a-In–Ga–Zn–O with cation ratio In:Ga:Zn = 1:2:1, O atom (bonded to 1 In, 1 Ga and 1 Zn at 1.81 to 2.00 Å), quenched structure 5, no defects; HSE06 on r2SCAN geometries (remark: such values missed their lab check; a learned potential made the glass); quadrupole coupling C_Q of ¹⁷O 5.57 MHz